At the PBE level, the Cd3SeTe2(11-20) surface [P3m1] (8.9 Å film) shows an ionization potential of 5.28 eV.